DFT results

At the rev-vdW-DF2 level, Ti2H3Br3 (Amm2) shows a theoretical density of 3.202 g/cm3, an average nearest-neighbor distance of 2.114 Å, a cell length a of 5.326 Å, a lattice parameter b of 8.137 Å, a c of 8.100 Å and a mean distance between the hydrogen site and the 2 closest atoms of 1.870 Å.